Computed values

MgCd5O6 (Cm) by DFT (PBE) => density 5.830 g cm⁻³, average nearest-neighbor distance ⟨d$_{NN}$⟩ 2.148 Å, lattice constant a 13.10 Å, unit-cell parameter b 3.591 Å, unit-cell parameter c 8.512 Å, ∠(a, c) of the conventional cell 103.9 degrees
ScGa$_{2}$AlO$_{6}$ (R$\bar{3}$, rhombohedral), R$\bar{3}$ ordering, 0% unlike pairs by DFT (PBE) => density 4.988 g cm⁻³, average nearest-neighbor distance ⟨d$_{NN}$⟩ 1.939 Å, lattice constant a 5.078 Å, unit-cell parameter c 27.50 Å
Zr$_{3}$Cu$_{4}$Ga$_{2}$ (P$\bar{6}$2m, hexagonal) by DFT (PBEsol) => density 7.864 g cm⁻³, average nearest-neighbor distance ⟨d$_{NN}$⟩ 2.529 Å, lattice constant a 6.425 Å, unit-cell parameter c 3.942 Å, average nearest-neighbor distance at the 9-coordinate Ga site 2.688 Å
cubic TiS2 (Fd-3m) by DFT (PBEsol) => density 3.350 g cm⁻³, average nearest-neighbor distance ⟨d$_{NN}$⟩ 2.405 Å, lattice constant a 9.612 Å, average nearest-neighbor distance at the 6-coordinate Ti site 2.405 Å; vs experiment: TiS2 (CdI2 type, P-3m1): density = 3.242 g/cm³ (single crystal, measured density)
Au$_{5}$Pd$_{3}$Sn$_{8}$ (P$\bar{3}$m1, trigonal) by DFT (PBEsol) => density 11.01 g cm⁻³, average nearest-neighbor distance ⟨d$_{NN}$⟩ 2.760 Å, lattice constant a 4.192 Å, unit-cell parameter c 22.34 Å, average nearest-neighbor distance at the 8-coordinate Pd site 2.750 Å
InGaN2 (F-43m) by DFT (PBE) => density 6.339 g cm⁻³, average nearest-neighbor distance ⟨d$_{NN}$⟩ 2.033 Å, lattice constant a 9.622 Å
PbSiC$_{2}$ (P$\bar{3}$m1, trigonal) by rev-vdW-DF2 => density 7.413 g cm⁻³, average nearest-neighbor distance ⟨d$_{NN}$⟩ 2.001 Å, lattice constant a 3.351 Å, unit-cell parameter c 11.94 Å, average nearest-neighbor distance at the 3-coordinate Pb site 2.268 Å
Li$_{2}$PtGa (F$\bar{4}$3m, cubic), +1.5% (110) biaxial strain by DFT (PBEsol) => density 8.348 g cm⁻³, average nearest-neighbor distance ⟨d$_{NN}$⟩ 2.595 Å, min. Pt–1NN distance 2.602 Å, maximum distance from Pt to its first-shell neighbors 2.640 Å, perpendicular strain ε$_{⊥}$ along the (110) normal -1.120 %
Hf2Zr2SnS10 (R-3m) by DFT (PBEsol) => density 5.422 g cm⁻³, average nearest-neighbor distance ⟨d$_{NN}$⟩ 2.576 Å, lattice constant a 4.582 Å, unit-cell parameter c 49.45 Å, average nearest-neighbor distance at the 4-coordinate S site 2.691 Å
NbPtSi$_{2}$ (P4/mmm, tetragonal) by DFT-LDA => density 10.06 g cm⁻³, average nearest-neighbor distance ⟨d$_{NN}$⟩ 2.646 Å, lattice constant a 4.201 Å, unit-cell parameter c 3.218 Å, average nearest-neighbor distance at the 12-coordinate Nb site 2.754 Å
tantalum dioxide fluoride (TaO$_{2}$F) (P4/mmm, tetragonal) by DFT (r2SCAN) => density 6.346 g cm⁻³, average nearest-neighbor distance ⟨d$_{NN}$⟩ 1.957 Å, lattice constant a 3.861 Å, unit-cell parameter c 4.071 Å, average nearest-neighbor distance at the 6-coordinate Ta site 1.966 Å
SiTi (I-4m2) by DFT (PBE) => density 3.935 g cm⁻³, average nearest-neighbor distance ⟨d$_{NN}$⟩ 2.518 Å, lattice constant a 4.849 Å, unit-cell parameter c 2.726 Å, average nearest-neighbor distance at the 6-coordinate Ti site 2.588 Å; vs experiment: SiTi (orthorhombic, Pnma): density = 4.34 g/cm³ (printed as specific gravity)
SnHfO3 (I4/m) by DFT (PBEsol) => density 7.148 g cm⁻³, average nearest-neighbor distance ⟨d$_{NN}$⟩ 1.989 Å, lattice constant a 12.82 Å, unit-cell parameter c 3.901 Å, mean radius of the first coordination shell around the tin site 2.103 Å
normal spinel Mg2SnO4 (Fd-3m) by DFT (PBE) => density 4.712 g cm⁻³, average nearest-neighbor distance ⟨d$_{NN}$⟩ 2.024 Å, lattice constant a 8.672 Å, average nearest-neighbor distance at the 6-coordinate Mg site 2.104 Å; vs experiment: density = 4.74 g/cm³, a = 8.639 Å (spinel)
vanadium(III) nitride (VN) (P6$_{3}$/mmc, hexagonal) by DFT (r2SCAN) => density 6.256 g cm⁻³, average nearest-neighbor distance ⟨d$_{NN}$⟩ 2.063 Å, lattice constant a 2.749 Å, unit-cell parameter c 5.270 Å, shortest interatomic distance involving V 2.063 Å; vs experiment: VN (face-centred cubic, Fm-3m): density = 6.13 g/cm³
Au2ClBr (P3m1) by DFT (PBEsol) => density 8.500 g cm⁻³, lattice constant a 3.784 Å, unit-cell parameter c 8.025 Å, average nearest-neighbor distance at the 4-coordinate Au site 2.635 Å